DFT results

Formula  Space group  Method  Total magnetic moment per atom [μB per atom]
Au2SnO3  P212121  r2SCAN  0.00
CaMnTeO6  P312  HSE06  0.00